RPBE predicts that Cl in hcp Ru at the symmetric tilt grain boundary with boundary plane (10-12) and rotation axis [1-210] (solute coverage of one atom per 0.69 nm²) (remark: the same calculation in r2SCAN missed its lab check) has a segregation energy at the most stable site, relative to a substitutional site in bulk Ru (negative = favorable segregation) of -0.91 eV.